Calculated properties

BaPd4F12 (Im-3m); r2SCAN; Bader partial charge averaged over Ba sites: 1.74 e; Bader partial charge averaged over Pd sites: 1.50 e; Bader partial charge averaged over F sites: -0.64 e
YTiIrO6 (C2/c); r2SCAN; Bader partial charge averaged over Y sites: 2.34 e; Bader partial charge averaged over Ti sites: 2.33 e; Bader partial charge averaged over Ir sites: 2.06 e; Bader partial charge averaged over O sites: -1.12 e
Y2ScRu3 (Cmmm); r2SCAN; Bader partial charge averaged over Y sites: 1.48 e; Bader partial charge averaged over Sc sites: 1.50 e; Bader partial charge averaged over Ru sites: -1.49 e
Y2SCl4 (C2/c); r2SCAN; Bader partial charge averaged over Y sites: 2.16 e; Bader partial charge averaged over S sites: -1.29 e; Bader partial charge averaged over Cl sites: -0.76 e